Computed values

Calculations on AlMn10Si9N20 [P1] with r2SCAN yield a volume of 10.6 Å³ per atom.
Calculations on the (0001) facet of Sc3CO2 [P63/mmc] with r2SCAN yield a work function of 3.94 eV.
With r2SCAN, we obtain for Co4Ge3As [Pmn21] a volume of 13.0 Å³ per atom.
Calculations on Al7Au24La16K [Cm] with r2SCAN yield a net moment of 0.00 μB per atom.
Calculations on Al7Au23NiLa16At [P1] with r2SCAN yield a net moment of 0.00 μB per atom.
Calculations on NbBiRb2O6 [P4mm] with the study of doping limits (r²SCAN, against HSE06's band edges) yield a p-type doping limit above the valence-band top of 1.67 eV and a n-type doping limit below the conduction-band bottom of -1.86 eV.
With r2SCAN, we obtain for VAgO4 [C2/c] a density of 4.00 g/cm³, an energy above competing phases of 154 meV/atom and a cohesive energy of 4.55 eV/atom.
With PBEsol, we obtain for MgZrNi3ZnSb3 [Cm] (compare: mixture) a volume in PBEsol of 17.98 Å³ per atom and a formation energy in PBEsol of -0.482 eV per atom.
Calculations on AlBN2 [Pna21] with r2SCAN yield a net moment of 0.00 μB per atom.
With r2SCAN, we obtain for Ra2CeOsO6 [Fm-3m] a bulk modulus of 148 GPa.
Calculations on Al2SiO5 [C2/c] with r²SCAN+rVV10 yield a net moment of 0.00 μB per atom.
Calculations on NaLi4CuCo3Si3O12 [Pc] with r²SCAN+U yield an energy of formation of -2.26 eV per atom.
With r²SCAN+U, we obtain for W3Mg4O14 [C2/c] a volume of 11.2 Å³ per atom.
Calculations on FeNi2Te [I4/mmm] with r2SCAN yield a shear modulus of 23 GPa and a Young's modulus of 56 GPa.
Calculations on As12SeS8 [P-1] with r²SCAN+rVV10 yield a shear modulus of 6 GPa and a Young's modulus of 16 GPa.
Calculations on Ti13Sc19N32 [R32] with r2SCAN yield a net moment of 0.00 μB per atom.